Computed values

| formula | space group | system | theory | remark | result |
|---|---|---|---|---|---|
| NaAuPb | Fmmm | - | PET-OMAD-S (machine-learned potential) | - | compression modulus 43 GPa |
| CsCl-type RuSi | Pm-3m | Ge substituting for Si, 1 in 16 | DFT (PBEsol) | - | ΔE_sub 0.84 eV |
| NbTi₃N₄(100) surface | I4/mmm | 10.7 Å thin film | DFT (PBE) | - | N(E) within ~0.2 eV of E_F 0.438 states/eV per atom |
| NiCoHfSi₂ | I-4m2 | Cu-for-Si substitution, substituted fraction x = 1/10 | DFT (PBEsol) | - | ΔE_sub 1.87 eV |
| ZnP₂ | - | (001)-oriented film, roughly 14 angstroms thick | revTPSS | - | EA 3.47 eV |
| α-PbO2-type GeO₂(010) surface | Pbcn | 8.1 Å thin film | DFT (PBEsol) | doubtful: it includes the strain energy of another functional's geometry | surface energy 1.59 J/m^2 |
| KO₃Cl(100) surface | Pnma | 20.7 Å thin film | PET-MAD-S 1.6 (machine-learned potential) | - | surface energy 0.12 J/m^2 |
| Nb₂Ta₂C₃ | R3m | Hf-for-Ta substitution (3-fold site), substituted fraction x = 1/8 | r2SCAN meta-GGA | - | ΔE_sub -0.37 eV |
| WNb₂Ta₃C₆ | P-62m | - | LDA (VWN) | - | calculated band gap 0.00 eV |
| Mg4S2SeTe | Cmmm | neutral Se vacancy, 32-atom cell, from the pure elements | r2SCAN meta-GGA | doubtful: it includes the strain energy of another functional's geometry | defect formation energy 4.26 eV |
| ordered Hf₀.₅Zr₀.₅O₂(010) surface | P2₁/m | 3.6 Å thin film | DFT (PBEsol) | - | mean NN distance 1.980 Å; film thickness t from the outermost nuclear positions 1.921 Å; shortest nearest-neighbor distance 1.978 Å |
| Nb₅TaCo₂S₁₂ | P321 | - | PET-OMat-S (machine-learned potential) | - | volume per atom 17.1 Å^3/atom |
| ordered In₁.₅Al₀.₅O₃ | R3 | - | PBE+D3(BJ) | - | CBM effective mass 0.21 m₀ |
| Mo2Re | Fmmm | - | vdW-DF-cx | - | volume per atom 15.3 Å^3/atom |
| FeCaOS | P6₃mc | neutral vacant Fe site, 32-atom host supercell | DFT-LDA | not the ground state | N(E) within ~0.4 eV of E_F 0.617 states/eV per atom; spin polarization around the Fermi energy -57.84 %; total magnetization of the cell 28.88 Bohr magnetons; maximum site-projected spin moment 3.460 Bohr magnetons |
| In₃SbP₂ | I-4m2 | - | DFT (PBE) | doubtful | elastic stiffness constant C44 30.42 GPa; ν_H 0.323; theoretical Vickers hardness (H_v, empirical model) 3.007 GPa; longitudinal sound velocity v_l (polycrystalline) 3.928 km s⁻¹; speed of sound (shear waves, polycrystal) 2.009 km s⁻¹; Debye characteristic temperature from elastic data 216.6 K |